{"formula": "Zr2Fe2Al", "sg": "Immm", "case": "+3% uniaxial strain along [100], other dimensions held", "xc": "r2SCAN", "mean distance to the nearest neighbour [Å]": 2.431, "shortest distance from Al to its first shell of neighbours [Å]": 2.597, "longest distance from Al to its first shell of neighbours [Å]": 2.597}
{"formula": "CsLi2P", "sg": "R-3m", "case": "lattice fixed to that of CsLi2As", "xc": "PBEsol", "mean distance to the nearest neighbour [Å]": 2.768, "mean distance from the P site to its 6 nearest neighbours [Å]": 2.587}
{"formula": "Ru2CuAl3", "sg": "Pm", "case": "lattice fixed to that of Ag2CuAl3", "xc": "r2SCAN", "mean distance to the nearest neighbour [Å]": 2.612, "mean distance from the Ru site to its 12 nearest neighbours [Å]": 2.782}
{"formula": "AlPbO3", "sg": "P-31m", "case": "lattice fixed to that of AlGeO3", "xc": "r2SCAN", "mean distance to the nearest neighbour [Å]": 1.852, "mean distance from the Pb site to its 3 nearest neighbours [Å]": 1.996}